Si2GeN4 (Imma); DFT (PBE); lattice constant a 5.623 Å; unit-cell edge length b 5.642 Å; unit-cell edge length c 7.966 Å
zinc tin antimonide, (110) thin film, ~9 Å thick, outermost Sb replaced by P; HSE06@PBE; theoretical band gap 0.75 eV